Computed values

bare Ir(111), Cl atom (bonded to 3 Ir of the surface) of the adsorbed product of the step WCl5 → WCl4* + Cl*, coverage 0.98 per nm²; r2SCAN+rVV10 (remark: the product may have lower forms); shortest Cl(adsorbate)–Ir(surface) bond length 2.43 angstrom; longest adsorbate–surface Cl–Ir bond 2.55 angstrom; perpendicular height above the outermost heavy atom of the adsorbate-free substrate 1.9 angstrom